Simulation summary

Compound; Space group; System; Theory; Theoretical band gap [eV]; lab value
AlZnBO4; I-4, No. 82; biaxial ε∥ = -0.8%, (001) plane; vdW-DF3-opt1; 4.0; -
CsCl-type MnNi; -; +1.5% axial strain in the [001] direction; LAK; 0.0; unstrained MnNi (L1_0, P4/mmm): band gap = 0 eV (a metal, no gap)
CuW; P6_3/mmc, No. 194; -; HISS; 0.0; -
Cs2CaH4; I4/mmm; -; AM05; 2.9; -